Simulation summary

At the DFT (PBEsol) level, a neutral Se-on-Bi antisite in KP2BiSe6 (P21) (40-atom cell, from the pure elements) (remark: doubtful) shows an E$_{form}$ of 2.30 eV.
According to DFT (PBEsol), neutral Ne$_\text{i}$ in BaCrSeO$_6$ (No. 5) (27-atom cell, from the pure elements) has an E$_{form}$ of 0.85 eV.
At the DFT (r2SCAN) level, Al$_\text{Au}$ in TiAu$_2$ (No. 139) (1 in 18) shows an energy of substitution of 0.63 eV.
According to hybrid DFT (HSE06), the (001) surface of Mg$_4$In$_4$Sn (No. 139) (4.4 Å film) (remark: doubtful) has an electron work function of 3.71 eV.